Simulation summary

## ordered AgSi0.5Sn0.5 in P4/mmm
DFT (PBEsol) results
D(E) averaged from about 0.2 eV below to about 0.2 eV above E_F: 0.353 states/eV per atom
unscreened plasma energy averaged over polarisation directions: 8.393 eV
Drude ħω_p (ab-plane component): 8.716 eV
Drude plasma energy ħω_p along the c axis: 7.706 eV
ρ_0λ averaged over transport directions: 8.868 10⁻¹⁶ Ω m²
product of resistivity and electron mean free path in the ab plane: 8.184 10⁻¹⁶ Ω m²

## S3 Si1 Tl1 in P-31m
PET-OMAD-S+D3(BJ) (machine-learned potential) results
lowest zone-center optical phonon frequency (negative if imaginary): 19.19 cm-1

## Ba1 Cu1 Lu1 Se3 in Cmcm
SG4 results
enthalpy of formation: -1.55 eV/atom

## Al3 B1 N2 P2 in P-4m2
DFT (LDA) results
lowest zone-center optical phonon frequency (negative if imaginary): 161.6 cm-1

## Ag1 Cl2 Cs2 F4 Tl1 in I4/mmm
DFT (PBEsol) results
directional harmonic mean hole mass ⟨1/m_h*⟩⁻¹: 0.988 m_e
Γ-point frequency of the computational cell's topmost phonon branch: 355.2 cm-1

## C1 Si1 W2 in Imm2
vdW-DF2 results
enthalpy of formation: 0.37 eV/atom

## Cd1 O2 Sr2 Te2 Zn1 in Cm
DFT (PBEsol) results
conduction-band effective mass: 0.19 m_e

## CsI2 in C2/m, +2% biaxial strain in the (100) plane
DFT (LDA) results
volume: 48.9 Å³/atom

## NaBeP in P-6m2
PET-MAD-S 1.6 (machine-learned potential) results
remark: without LO-TO splitting
maximum zone-center phonon frequency (no LO-TO splitting): 642 cm-1

## CuSiO3 in Pmma
B1WC results
remark: not the ground state
net spin moment: 0.20 μ_B/atom

## F6 Pb1 Rh1 in R-3
hybrid DFT (HSE06) results
net spin moment: 0.12 μ_B/atom

## Pd (palladium), (110)-plane biaxial strain: +1.6%, cell clamped out of plane
hybrid DFT (HSE06) results
D(E) averaged from about 0.2 eV below to about 0.2 eV above E_F: 1.566 states/eV per atom
Fermi-surface average of v_F: 3.615 10⁵ m/s
strain energy: 8.449 meV/atom
average of the two in-plane principal stresses (tension taken as positive): 5.388 GPa

## Br1 Cl5 Cs3 Lu1 in P1
r²SCAN+D3(BJ)-ATM+SOC results
volume: 37.7 Å³/atom

## Ge1 O3 Sn1 in R3
DFT (LDA) results
conduction-band effective mass: 1.13 m_e

## Au1 Ca2 Cu1 N1 in P4/mmm
SevenNet-l3i5 (machine-learned potential) results
volume: 18.8 Å³/atom

## Cs1 Li1 Te1 in P4/nmm
TPSS results
conduction-band effective mass: 0.36 m_e